Simulation summary

## 3-layer stack of H-MoTe2 in AbA BcB AbA stacking, sites labeled bottom to top, uppercase for anions, external vertical electric field D/ε0, upward taken as positive, frozen geometry
DFT-LDA results
remark: not checked against measurements
out-of-plane electronic polarizability per area over ε0 (slope of the potential step against the field): 18.98 Å

## gaseous SnMe3(OAc), name: (acetato)trimethyltin
B2GP-PLYP-D3(BJ)//ωB97X-D3(BJ) results
remark: not checked against measurements
vertical ionization energy: 9.83 eV
adiabatic ionization energy: 8.30 eV

## the gas-phase dissociation WOF4⁻ → WF4⁻ + O
ωB97M-V//ωB97X-D3(BJ) results
remark: not checked against measurements
dissociation energy at 0 K: 7.33 eV

## clean (111) surface of copper, reaction Hf(NMe2)4 → Hf(NMe2)3* + NMe2* (Hf(NMe2)4 = tetrakis(dimethylamido)hafnium) at a full inhibitor layer of iodoethane (bound by EtI → C2H5* + I*; 2.7 per nm²), less one molecule per cell,, surface cell area 1.48 nm², p = 10 Pa
transition-state theory on r2SCAN+rVV10 results
remark: not checked against measurements; the inhibitors move aside, over an unknown barrier; the product can fall back, so it assumes a further step that takes 1 s; with estimated vibrations
log10 of the net rate per site in s⁻¹, ignoring competing reactions (150 °C): -18.9
log10 of the net rate per site in s⁻¹, ignoring competing reactions (250 °C): -18.8
log10 of the net rate per site in s⁻¹, ignoring competing reactions (350 °C): -18.8

## AlN(0001) with 75% of the top-layer Al atoms terminated by OH and 25% by H<sub>2</sub>O, etch step *Al + *OH + HF(g) + HF(g) → *Al-F + HF(g) + H2O(g) (HF turning OH into H2O, with a second HF as the proton's relay), periodic slab with a lateral area of 1.00 nm²
r2SCAN+rVV10 results
remark: not checked against measurements; a higher saddle may lie on the way; other bonds change too; the polar slab has an unscreened field; the saddle covers only a later part of the step; the saddle covers only part of the step; the surface is metastable, as it has a lower form
reverse barrier (from the adsorbed products): 0.73 eV

## cristobalite-like GeSe2 (space group I-42d), Hf on Ge's site
HSE06 hybrid DFT results
remark: a further charge may be stable
highest stable charge: 0.00 e
lowest stable charge: -2 e

## gas-phase dissociation Si(tBu)F3 → Si(tBu)F2 + F
B2GP-PLYP-D3(BJ)//ωB97X-D3(BJ) results
remark: not checked against measurements
bond dissociation energy at 0 K: 6.94 eV

## gaseous GeFI, name: fluoroiodogermylene
ωB97X-D3(BJ) results
Hirshfeld charge on the Ge atom: 0.39 e
Hirshfeld charge on the F atom: -0.25 e
Hirshfeld charge on the I atom: -0.14 e

## gaseous CHCl2Br, name: bromodichloromethane
PBE0-D3(BJ)//ωB97X-D3(BJ) results
remark: not checked against measurements
adiabatic electron affinity (the anion is in loosely held pieces): 1.37 eV
anion vertical detachment energy (the anion is in loosely held pieces): 3.61 eV

## amorphous Ga-Zn oxide (Ga:Zn = 1:5), Zn atom (bonded to 4 O at 1.89 to 2.06 Å), defect-free, quenched sample 1
r2SCAN meta-GGA results
remark: such values missed their lab check; a learned potential made the glass
quadrupole coupling C_Q of ⁶⁷Zn: -27.1 MHz
field-gradient asymmetry η: 0.50

## Al at the Σ5 (210)[001] symmetric tilt grain boundary in fcc Ir, substituted for Ir, areal solute concentration 6.05 atoms/nm²
r2SCAN + Landauer transport results
remark: this method missed its lab check on pure metals' clean boundaries; may not be converged
specific resistance added to the clean boundary's: 0.624 fΩ m²
specific resistance: 1.08 fΩ m²
mean electron reflection probability: 68.9 %
Landauer conductance per area: 0.6380 ×10¹⁵ S/m²

## amorphous oxide of Ga and Zn in the atomic ratio 1:1, Ga atom (neighbours O at 1.82, 1.84, 1.85 and 1.89 Å; nearest metal Ga at 3.10 Å; 4.08 Å from the defect) at interstitial H (charge 0; as H on metal; nearest metals Zn at 1.7 Å, Zn at 1.9 Å, Ga at 3.1 Å, Zn at 3.4 Å and Ga at 3.6 Å)
r2SCAN meta-GGA results
remark: a learned potential made the glass; the structure isn't a minimum in HSE06; this form is never the stable one in HSE06
net s spin on the atom (in its PAW sphere): -0.001 electrons
net p spin on the atom (in its PAW sphere): 0.000 electrons
net d spin on the atom (in its PAW sphere): 0.001 electrons